Calculated properties

| crystal | symmetry | case | observed | theory | calculated band gap [eV] |
|---|---|---|---|---|---|
| CuNb₂ | P4/nmm, #129 | - | - | HSEsol | 0.00 |
| wurtzite cadmium oxide | - | +1% uniaxial strain along [1-100] | unstrained CdO (phase not stated): optical gap = 2.1 eV (table mostly from optical gaps) | hybrid DFT (HSE06) | 0.87 |
| AlAsGa₂P₂ | P3m1, #156 | +2.4% biaxial strain in the (0001) plane | - | PBEsol+D3(BJ) | 1.01 |
| Al4CO4 | Cmc21 | +0.5% biaxial strain in the (001) plane | - | DFT (LDA) | 4.03 |
| SeTe₂ | R3m, #160 | at 1 GPa | - | MN15 | 1.71 |
| BiPb₂Sr | P4/mmm, #123 | -1.6% biaxial strain in the (110) plane | - | hybrid DFT (HSE06) | 0.00 |
| MgCd3SeTe3 | P3m1 | -0.75% uniaxial strain along [11-20] | - | rMS-RPBEl | 0.84 |
| Hg₂MgSSe₂ | Cmc2₁, #36 | - | - | r2SCANh | 1.31 |